Simulation summary

Formula	Symmetry	Case	Functional	Remark	Result
hexagonal La5Sn3Br	P63/mcm	-	DFT-r2SCAN	-	root-mean-square displacement of lanthanum along the c axis at 298 K 0.109 angstrom; root-mean-square displacement of lanthanum perpendicular to the c axis at 298 K 0.099 angstrom; root-mean-square displacement of tin along the c axis at 298 K 0.116 angstrom; root-mean-square displacement of tin perpendicular to the c axis at 298 K 0.092 angstrom; root-mean-square displacement of bromine along the c axis at 298 K 0.096 angstrom; root-mean-square displacement of bromine perpendicular to the c axis at 298 K 0.099 angstrom
monoclinic Ca2Zr3O8	C2/m	for T = 600 K	DFT-r2SCAN	-	wavenumber below which modes carry 50% of the heat in a polycrystal with 100 nm grains 76 cm-1; wavenumber below which modes carry 90% of the heat in a polycrystal with 100 nm grains 263 cm-1
rhombohedral Mg2InSbO6	R3	-	DFT-r2SCAN	-	spontaneous polarization P_s 74.5 μC/cm²; ferroelectric switching barrier (upper bound) 104 meV/atom; polar double-well depth (upper bound) 53.7 meV/atom; intrinsic coercive field E_c (upper bound) 70.7 MV/cm; excess energy of the non-polar reference phase over the polar crystal 53.7 meV/atom
stannite Cu2MnSnSe4	I-42m	at 300 K	DFT-r2SCAN	-	lattice thermal conductivity κ_L 4.8 W m-1 K-1; lattice contribution to thermal conductivity in the isotopically pure limit 4.8 W m-1 K-1; polycrystalline lattice thermal conductivity (100 nm grain size) 2.2 W m-1 K-1; lattice heat diffusivity 2.9 mm²/s; volumetric heat capacity at constant volume 1.67 MJ/(m³ K); heat-capacity-weighted anharmonic linewidth (% of frequency) 3.2
2H-YCuO2	P63/mmc	conduction electrons	PBEsol on HSE06 bands	-	DOS effective mass including valley degeneracy at 300 K 1.8 m_e; 300 K effective density of states of the band 5.9 ×10¹⁹ per cm³; modelled thermopower at 300 K for a carrier density of 1 × 10¹⁸ cm⁻³ -510 μV K⁻¹; modelled peak thermoelectric power factor at 300 K 8.7 μW/(cm K²); high-frequency dielectric constant ε_∞ 4.10; low-frequency dielectric constant ε(0) 10.5
monoclinic Ba2Cu2ZrS5	C2/m	holes	r²SCAN+SOC	The undoped crystal's own electrons and holes change the coefficient by 10 μV/K or more up to 10¹⁹ per cm³ at 600 K and up to 10²⁰ at 900 K, and the second set's often at heavier doping and lower temperature too. Those values, of which some even have their sign reversed, hang on the gap, and on giving electrons and holes the same relaxation time. r2SCAN usually makes a gap too narrow. HSE06 gives these bands a gap of 0.95 eV	(PF/τ)_max (300 K) 7.3 ×10¹⁰ W/(m K² s); (PF/τ)_max (600 K) 20 ×10¹⁰ W/(m K² s); (PF/τ)_max (900 K) 32 ×10¹⁰ W/(m K² s)
Sr5B4TeO14	P4/mnc	-	DFT-r2SCAN	-	Fröhlich coupling constant α for electrons 4.59; conduction-band polaron binding energy 216 meV; e⁻ polaron eff. mass 2.9 m_e; Frohlich coupling strength for holes 8.47; average LO phonon energy 44 meV
rhombohedral ZnNiFe4O8	R3m	for T = 600 K	r²SCAN+U	-	frequency below which phonons contribute 50% of κ_L 71 cm-1; frequency below which phonons contribute 90% of κ_L 274 cm-1
tetragonal LaIrAs	I41md	-	DFT-r2SCAN	-	transition temperature T_c calculated with μ* set to 0.10 5.0 K; transition temperature T_c calculated with μ* set to 0.16 2.9 K
hexagonal Nd3MnAlS7	P63	-	DFT-r2SCAN	-	atomic volume 22.2 Å3/atom
orthorhombic SiS	Cmc21	-	r²SCAN+rVV10 and r²SCAN	-	max. longitudinal piezo coefficient e 0.38 C/m2; piezoelectric coefficient d_33 maximized over crystal orientation 3.5 pC/N; maximum piezoelectric strain constant in shear 3.9 pC/N; unsigned hydrostatic piezo coefficient d_h 6.5 pC/N; maximum longitudinal piezoelectric voltage coefficient 26.3 mV m/N; highest thickness coupling coefficient k_t² 1.1 %
triclinic CrTa2F12	P-1	-	r²SCAN+U+rVV10	without LO-TO splitting	maximum zone-center phonon frequency (no LO-TO splitting) 733 cm-1